{"formula": "amorphous InGaZnO₄ generated with a cooling rate of 3 K/ps", "case": "Ga atom (neighbours O at 1.84, 1.86, 1.86 and 1.88 Å; nearest metal Zn at 2.96 Å; 2.57 Å from the defect) at interstitial H (charge 0; as H on metal; nearest metals Zn at 1.7 Å, In at 2.4 Å, Ga at 2.5 Å, Ga at 2.6 Å and In at 3.0 Å)", "xc": "LAK on r2SCAN geometries", "remark": "a learned potential made the glass; this form is never the stable one in HSE06", "s-projected atomic spin population (PAW sphere) [electrons]": -0.002, "atomic p spin population (PAW sphere) [electrons]": -0.003, "d-projected spin population within the atomic PAW sphere [electrons]": 0.000}